Crystal; System; Functional; Remark; Closest nonbonded contact between adsorbate Co and surface F [Å]; Maximum adsorption-induced Co–C bond length change [Å]; Maximum adsorption-induced C–C bond length change [Å]
CoCp2 adsorbed on Si(100)-(2×1), with one F on each dimer atom; coverage 0.85 per nm², intact; r2SCAN+rVV10; the gap nearly closes, so it's sensitive to the cell and method; 3.51; -0.068; 0.015